Task: estimate the DFT (r2SCAN) result for wolframite-type indium niobate.
Answer: electronic dielectric constant 4.84, min ω_opt(Γ) 119 cm^-1, highest optical phonon frequency for q → 0 including the nonanalytic term 823 cm^-1 and average polar-mode frequency ⟨ω⟩ 234 cm^-1

Task: estimate the DFT-PBEsol result for W4TaLu (#216).
Answer: ω_log 16.5 meV and electron–phonon coupling constant times mean square phonon energy 65 meV²